Relaxed structures from a DFT study of SiH2Cl adsorbed on Si-terminated NbSi2(10-12) precovered with 7.8 CH3 per nm²

They can include metastable forms and reference structures, such as a clean host or a free molecule. Learned potentials proposed many of the starting structures, and made any amorphous part.

A slab (C12ClH38Nb27Si61), relaxed in rev-vdW-DF2 with the first 45 atoms held:
139
Lattice="14.3393 0 0 -4.658 10.7008 0 0 0 25" pbc="T T F"
Si 10.837 1.617 6
Si 6.56 2.243 6.037
Si -0.275 5.184 6
Si 9.787 5.81 6.037
Si 2.952 8.751 6
Si -1.325 9.377 6.037
Si 13.782 0.504 6.487
Si 2.67 4.071 6.487
Si 5.897 7.638 6.487
Nb 8.364 0.541 6.881
Si 4.105 1.081 6.863
Nb 11.592 4.108 6.881
Si 7.332 4.648 6.863
Nb 0.479 7.674 6.881
Si 10.559 8.215 6.863
Nb 0.284 2.986 7.313
Nb 3.511 6.553 7.313
Nb 6.738 10.12 7.313
Nb 1.702 0.082 7.744
Nb 4.929 3.648 7.744
Nb 8.156 7.215 7.744
Si 9.119 3.031 7.763
Si -1.993 6.598 7.763
Si 1.234 10.165 7.763
Si 12.238 1.901 8.138
Si 1.126 5.468 8.138
Si 4.353 9.035 8.138
Si 6.803 2.023 8.588
Si 2.526 2.649 8.626
Si 10.03 5.59 8.588
Si 5.753 6.216 8.626
Si -1.082 9.157 8.588
Si 8.981 9.783 8.626
Si 9.748 0.911 9.076
Si -1.364 4.478 9.076
Si 1.863 8.045 9.076
Nb 4.331 0.947 9.47
Si 0.071 1.487 9.451
Nb 7.558 4.514 9.47
Si 3.298 5.054 9.451
Nb 10.785 8.081 9.47
Si 6.525 8.621 9.451
Nb 10.589 3.393 9.901
Nb -0.523 6.96 9.901
Nb 2.704 10.526 9.901
Nb 11.999 0.495 10.315
Si 5.06 3.42 10.327
Si 8.323 7.014 10.325
Nb 4.126 7.643 10.278
Si -2.798 10.577 10.324
Nb 0.905 4.068 10.41
Si 8.196 2.288 10.686
Si 11.409 5.848 10.689
Si 0.341 9.411 10.718
Si 1.749 6.669 11.096
Si 4.962 10.193 11.136
Si 5.951 5.99 11.194
Si 9.204 9.578 11.185
Si 12.832 3.038 11.288
Si 2.676 2.446 11.394
Si 8.941 4.898 11.71
Si -2.134 8.443 11.721
Si 5.666 1.341 11.853
Nb 0.265 1.29 11.988
Nb 3.561 5.005 11.955
Si -0.801 5.432 12.042
Si 10.342 1.925 12.094
Nb 6.782 8.52 12.104
Si 2.556 9.037 12.209
Nb 3.36 0.142 12.399
Nb 6.583 3.782 12.373
Nb 9.807 7.345 12.443
Nb 7.981 0.853 12.793
Nb 11.151 4.421 12.847
Si 4.426 7.522 12.826
Nb 0.175 7.865 12.825
Si 11.959 0.337 12.958
Si 1.268 4.927 13.2
Si 7.361 6.199 13.15
Si -3.565 9.868 13.231
Si 4.212 2.813 13.29
Si -2.221 6.737 13.543
Si 8.833 3.206 13.725
Si 5.097 9.835 13.738
Si 0.992 10.25 13.677
Si 2.439 6.92 13.952
H -1.501 3.943 14.14
H 9.655 7.469 14.307
Si 8.317 8.507 14.26
Si 13.504 1.53 14.364
H 6.17 4.198 14.437
H 3.176 0.082 14.526
H 11.414 2.783 14.473
C 6.498 5.277 14.607
C 12.442 3.086 14.739
H 1.008 3.057 14.824
H 10.591 5.056 14.78
H 5.559 5.807 14.831
H 8.956 9.765 14.771
C -2.473 10.263 14.767
C 1.017 4.153 14.938
H 7.922 0.922 14.984
C 9.664 4.443 14.996
H -0.302 7.91 14.973
C 8.49 1.87 15.149
C -1.182 7.198 15.088
C 4.02 2.674 15.194
H 8.966 5.244 15.262
H 1.654 0.32 15.354
H -2.171 9.436 15.415
H 3.069 2.217 15.5
H 0.11 4.465 15.468
H 7.111 5.233 15.513
H -0.763 6.278 15.517
H 4.838 2.075 15.615
H 4.075 3.681 15.635
H 1.885 4.416 15.554
C 5.181 9.612 15.642
C 1.141 10.332 15.601
H 9.399 1.583 15.696
H 7.834 2.458 15.813
H 12.43 3.418 15.789
C 2.777 6.826 15.833
H 9.926 3.869 15.895
H -1.803 7.685 15.852
H 5.389 8.567 15.905
H 1.881 9.576 15.908
H 6.119 0.599 16.008
H 3.48 6.016 16.082
H 4.238 9.924 16.114
H 0.178 10.069 16.068
H 5.992 10.223 16.068
C 13.692 0.978 16.198
H 3.229 7.768 16.176
Cl 7.903 7.755 16.259
H 14.228 0.044 16.397
H 1.846 6.666 16.398
H 12.686 0.882 16.64
H -0.136 1.8 16.729

A slab (C12ClH38Nb27Si61), relaxed in rev-vdW-DF2 with the first 45 atoms held:
139
Lattice="14.3393 0 0 -4.658 10.7008 0 0 0 25" pbc="T T F"
Si 10.837 1.617 6
Si 6.56 2.243 6.037
Si -0.275 5.184 6
Si 9.787 5.81 6.037
Si 2.952 8.751 6
Si -1.325 9.377 6.037
Si 13.782 0.504 6.487
Si 2.67 4.071 6.487
Si 5.897 7.638 6.487
Nb 8.364 0.541 6.881
Si 4.105 1.081 6.863
Nb 11.592 4.108 6.881
Si 7.332 4.648 6.863
Nb 0.479 7.674 6.881
Si 10.559 8.215 6.863
Nb 0.284 2.986 7.313
Nb 3.511 6.553 7.313
Nb 6.738 10.12 7.313
Nb 1.702 0.082 7.744
Nb 4.929 3.648 7.744
Nb 8.156 7.215 7.744
Si 9.119 3.031 7.763
Si -1.993 6.598 7.763
Si 1.234 10.165 7.763
Si 12.238 1.901 8.138
Si 1.126 5.468 8.138
Si 4.353 9.035 8.138
Si 6.803 2.023 8.588
Si 2.526 2.649 8.626
Si 10.03 5.59 8.588
Si 5.753 6.216 8.626
Si -1.082 9.157 8.588
Si 8.981 9.783 8.626
Si 9.748 0.911 9.076
Si -1.364 4.478 9.076
Si 1.863 8.045 9.076
Nb 4.331 0.947 9.47
Si 0.071 1.487 9.451
Nb 7.558 4.514 9.47
Si 3.298 5.054 9.451
Nb 10.785 8.081 9.47
Si 6.525 8.621 9.451
Nb 10.589 3.393 9.901
Nb -0.523 6.96 9.901
Nb 2.704 10.526 9.901
Nb 12.006 0.496 10.307
Si 5.055 3.433 10.322
Si 8.323 7.004 10.31
Nb 4.125 7.641 10.28
Si -2.795 10.566 10.331
Nb 0.91 4.075 10.414
Si 8.202 2.298 10.666
Si 11.442 5.858 10.678
Si 0.34 9.401 10.724
Si 1.738 6.677 11.12
Si 4.971 10.192 11.121
Si 5.954 5.988 11.197
Si 9.212 9.574 11.202
Si 12.846 3.057 11.263
Si 2.678 2.455 11.41
Si 5.656 1.349 11.746
Si 8.929 4.853 11.751
Si -2.106 8.43 11.805
Nb 0.263 1.298 11.992
Nb 3.569 5.002 11.962
Si 10.349 1.879 12.11
Si -0.783 5.516 12.122
Nb 6.805 8.528 12.102
Si 2.582 8.978 12.22
Nb 3.352 0.16 12.409
Nb 6.57 3.759 12.373
Nb 9.828 7.289 12.392
Nb 7.942 0.812 12.727
Nb 11.167 4.436 12.779
Si 4.504 7.53 12.828
Si 12.011 0.343 12.95
Nb 0.236 7.911 12.956
Si 7.405 6.199 13.122
Si 1.284 4.967 13.241
Si -3.584 9.857 13.236
Si 4.206 2.813 13.31
Si 1.014 10.35 13.527
Si 8.892 3.057 13.608
Si -2.243 6.722 13.709
Si 5.139 9.944 13.746
Si 2.548 6.908 13.962
H -1.503 4.032 14.17
H 9.63 7.41 14.249
Si 8.364 8.525 14.21
Si 13.474 1.606 14.366
H 11.378 2.914 14.489
H 6.319 4.203 14.498
C 6.705 5.266 14.637
H 9.133 9.773 14.611
H -1.499 10.617 14.599
C 12.422 3.172 14.746
H 7.688 0.816 14.819
C -2.519 10.159 14.802
C 6.633 0.411 14.995
H 0.765 3.238 14.991
C 0.928 4.325 15.012
H 5.831 5.824 15.003
C 3.79 2.611 15.176
H 2.714 2.421 15.288
C 0.262 8.041 15.304
H 1.63 0.2 15.428
H 7.456 5.2 15.432
H -2.281 9.265 15.388
H 6.109 1.249 15.465
C 9.136 3.288 15.509
H 0.061 4.817 15.47
H 1.808 4.515 15.638
C -2.483 6.516 15.61
H 4.315 1.777 15.657
H 4.033 3.539 15.716
H 0.193 7.037 15.748
H -0.608 8.609 15.656
C 5.27 9.803 15.653
H 2.147 10.319 15.739
H 12.429 3.491 15.799
H 9.529 4.267 15.823
H 11.044 5.793 15.774
C 3.073 6.76 15.793
H 1.14 8.515 15.766
H 9.824 2.508 15.868
H 3.843 5.979 15.885
H 8.166 3.131 16.007
H 5.492 8.784 15.993
H 6.089 10.451 16.003
H -1.584 6.165 16.134
H -2.807 7.46 16.074
H 3.518 7.709 16.126
H 4.34 10.148 16.127
C 13.636 0.999 16.182
Cl 7.981 7.887 16.232
H 14.095 0.02 16.355
H 2.241 6.521 16.467
H 12.632 0.981 16.636
H -0.119 1.762 16.727

A slab (C12ClH38Nb27Si61), relaxed in rev-vdW-DF2 with the first 45 atoms held:
139
Lattice="14.3393 0 0 -4.658 10.7008 0 0 0 25" pbc="T T F"
Si 10.837 1.617 6
Si 6.56 2.243 6.037
Si -0.275 5.184 6
Si 9.787 5.81 6.037
Si 2.952 8.751 6
Si -1.325 9.377 6.037
Si 13.782 0.504 6.487
Si 2.67 4.071 6.487
Si 5.897 7.638 6.487
Nb 8.364 0.541 6.881
Si 4.105 1.081 6.863
Nb 11.592 4.108 6.881
Si 7.332 4.648 6.863
Nb 0.479 7.674 6.881
Si 10.559 8.215 6.863
Nb 0.284 2.986 7.313
Nb 3.511 6.553 7.313
Nb 6.738 10.12 7.313
Nb 1.702 0.082 7.744
Nb 4.929 3.648 7.744
Nb 8.156 7.215 7.744
Si 9.119 3.031 7.763
Si -1.993 6.598 7.763
Si 1.234 10.165 7.763
Si 12.238 1.901 8.138
Si 1.126 5.468 8.138
Si 4.353 9.035 8.138
Si 6.803 2.023 8.588
Si 2.526 2.649 8.626
Si 10.03 5.59 8.588
Si 5.753 6.216 8.626
Si -1.082 9.157 8.588
Si 8.981 9.783 8.626
Si 9.748 0.911 9.076
Si -1.364 4.478 9.076
Si 1.863 8.045 9.076
Nb 4.331 0.947 9.47
Si 0.071 1.487 9.451
Nb 7.558 4.514 9.47
Si 3.298 5.054 9.451
Nb 10.785 8.081 9.47
Si 6.525 8.621 9.451
Nb 10.589 3.393 9.901
Nb -0.523 6.96 9.901
Nb 2.704 10.526 9.901
Nb 12.011 0.498 10.295
Si 5.059 3.433 10.317
Si 8.319 6.996 10.306
Nb 4.133 7.641 10.29
Si -2.81 10.585 10.33
Nb 0.901 4.08 10.411
Si 8.215 2.293 10.685
Si 11.417 5.836 10.687
Si 0.34 9.408 10.702
Si 1.752 6.655 11.092
Si 4.952 10.207 11.127
Si 9.157 9.551 11.236
Si 2.715 2.472 11.295
Si 12.845 3.055 11.303
Si 5.956 5.998 11.258
Si -2.11 8.437 11.74
Si 5.673 1.34 11.772
Si 8.918 4.903 11.823
Nb 3.559 4.993 11.975
Nb 6.738 8.533 11.96
Nb 0.278 1.278 12.058
Si -0.814 5.505 12.105
Si 2.549 8.989 12.13
Si 10.358 1.942 12.154
Nb 6.592 3.754 12.335
Nb 3.324 0.19 12.445
Nb 9.832 7.323 12.356
Nb 7.957 0.796 12.765
Nb 0.21 7.9 12.811
Si 12.008 0.292 12.884
Nb 11.168 4.466 12.874
Si 4.462 7.537 12.851
Si -3.687 9.711 13.142
Si 7.428 6.341 13.22
Si 4.282 2.837 13.29
Si 1.249 5.061 13.288
Si 0.997 10.284 13.539
Si 8.857 3.071 13.71
Si -2.251 6.74 13.741
Si 5.183 9.891 13.75
Si 2.464 7.035 14.001
H -1.463 3.905 14.14
Si 1.837 1.416 14.212
H 3.301 0.49 14.259
Si 13.37 1.487 14.433
H 9.423 7.709 14.406
H 2.337 2.813 14.465
H 11.363 2.876 14.515
C 9.785 8.777 14.577
C 12.427 3.091 14.753
H 8.842 9.3 14.785
H 7.614 0.773 14.887
H -0.189 8.228 14.853
H 10.392 4.949 14.954
C -1.2 7.748 15.027
C 6.653 0.183 15.057
C 0.787 4.569 15.104
C 7.014 6.048 15.073
C 4.757 2.949 15.157
H 0.383 3.558 15.197
C 11.134 5.744 15.19
H 5.935 5.86 15.187
H 5.851 3.069 15.26
H -1.802 8.608 15.36
H 4.291 3.871 15.539
H 7.56 5.205 15.516
H 0.059 5.278 15.526
H 10.401 8.729 15.485
H 7.262 6.961 15.64
C 5.501 9.55 15.615
H 2.322 10.002 15.625
H 6.058 0.835 15.706
C 8.938 3.034 15.651
H 1.702 4.6 15.711
H 10.522 6.53 15.651
H 4.427 2.107 15.782
H 12.461 3.426 15.799
H 6.556 9.296 15.787
H 9.664 2.253 15.933
H 11.829 5.347 15.941
C 2.764 7.017 15.89
H -1.016 7.085 15.885
H 4.895 8.705 15.97
H 7.96 2.736 16.057
H 9.24 3.966 16.149
C 13.133 0.763 16.182
H 3.56 6.315 16.184
H 3.06 8.022 16.223
H 5.248 10.433 16.224
Cl 1.878 0.77 16.282
H 12.046 0.75 16.36
H 1.843 6.75 16.428
H 8.886 10.476 16.401
H 13.581 1.473 16.893

A slab (C12H36Nb27Si60), relaxed in rev-vdW-DF2 with the first 45 atoms held:
135
Lattice="14.3393 0 0 -4.658 10.7008 0 0 0 25" pbc="T T F"
Si 10.837 1.617 6
Si 6.56 2.243 6.037
Si -0.275 5.184 6
Si 9.787 5.81 6.037
Si 2.952 8.751 6
Si -1.325 9.377 6.037
Si 13.782 0.504 6.487
Si 2.67 4.071 6.487
Si 5.897 7.638 6.487
Nb 8.364 0.541 6.881
Si 4.105 1.081 6.863
Nb 11.592 4.108 6.881
Si 7.332 4.648 6.863
Nb 0.479 7.674 6.881
Si 10.559 8.215 6.863
Nb 0.284 2.986 7.313
Nb 3.511 6.553 7.313
Nb 6.738 10.12 7.313
Nb 1.702 0.082 7.744
Nb 4.929 3.648 7.744
Nb 8.156 7.215 7.744
Si 9.119 3.031 7.763
Si -1.993 6.598 7.763
Si 1.234 10.165 7.763
Si 12.238 1.901 8.138
Si 1.126 5.468 8.138
Si 4.353 9.035 8.138
Si 6.803 2.023 8.588
Si 2.526 2.649 8.626
Si 10.03 5.59 8.588
Si 5.753 6.216 8.626
Si -1.082 9.157 8.588
Si 8.981 9.783 8.626
Si 9.748 0.911 9.076
Si -1.364 4.478 9.076
Si 1.863 8.045 9.076
Nb 4.331 0.947 9.47
Si 0.071 1.487 9.451
Nb 7.558 4.514 9.47
Si 3.298 5.054 9.451
Nb 10.785 8.081 9.47
Si 6.525 8.621 9.451
Nb 10.589 3.393 9.901
Nb -0.523 6.96 9.901
Nb 2.704 10.526 9.901
Nb 11.991 0.492 10.291
Si 5.074 3.425 10.338
Si 8.323 7.004 10.313
Nb 4.131 7.642 10.273
Si -2.796 10.588 10.321
Nb 0.906 4.065 10.413
Si 8.201 2.29 10.705
Si 11.405 5.857 10.696
Si 0.342 9.412 10.717
Si 1.749 6.67 11.096
Si 4.948 10.192 11.123
Si 5.96 5.998 11.22
Si 9.169 9.589 11.226
Si 12.829 3.028 11.308
Si 2.696 2.449 11.386
Si 8.928 4.938 11.746
Si -2.139 8.46 11.716
Si 5.686 1.356 11.879
Nb 0.292 1.3 11.987
Nb 3.559 5.007 11.955
Nb 6.744 8.514 11.979
Si 10.366 1.942 12.108
Si -0.818 5.438 12.052
Si 2.544 9.036 12.191
Nb 3.355 0.145 12.398
Nb 6.598 3.804 12.403
Nb 9.809 7.381 12.399
Nb 8.013 0.833 12.815
Si 4.419 7.53 12.813
Nb 0.172 7.861 12.825
Si 11.945 0.269 12.902
Nb 11.148 4.433 12.856
Si 1.252 4.898 13.183
Si 7.387 6.323 13.194
Si 4.222 2.838 13.301
Si -3.57 9.826 13.263
Si -2.242 6.761 13.566
Si 5.159 9.797 13.729
Si 0.998 10.243 13.669
Si 8.827 3.194 13.755
Si 2.428 6.886 13.929
H -1.622 3.733 14.227
Si 13.473 1.342 14.339
H 3.184 0.236 14.497
H 6.208 4.304 14.515
C 6.503 5.392 14.651
C -2.411 10.326 14.743
H 11.372 2.601 14.809
H 0.903 3.03 14.809
H 10.645 4.965 14.839
C 12.432 2.873 14.886
C 0.957 4.126 14.913
H 5.55 5.903 14.851
H 8.018 0.845 15.016
C 9.656 4.441 15.017
H -0.246 7.915 14.953
C -1.152 7.234 15.08
C 8.545 1.819 15.174
C 4.01 2.699 15.205
H 9 5.301 15.193
H 1.664 0.338 15.338
H 0.049 4.48 15.416
H -2.033 9.529 15.389
H 3.035 2.287 15.498
H 1.82 4.367 15.544
H -0.762 6.311 15.527
H 4.795 2.065 15.638
H 4.103 3.705 15.643
H 7.113 5.388 15.566
C 5.425 9.475 15.606
C 1.169 10.345 15.589
H 9.47 1.56 15.709
C 2.768 6.779 15.812
H -1.753 7.76 15.835
H 5.938 8.514 15.76
H 9.118 9.995 15.83
H 7.877 2.378 15.851
H 12.622 3.216 15.916
H 1.937 9.616 15.892
C 13.563 0.363 15.983
H 6.125 0.626 15.977
H 9.824 3.902 15.96
H 6.055 10.267 16.035
H 3.447 5.947 16.058
H 0.221 10.059 16.072
H 3.246 7.708 16.155
H 4.471 9.47 16.156
H 1.833 6.644 16.377
H 12.605 0.451 16.518
H 0.001 0.778 16.646
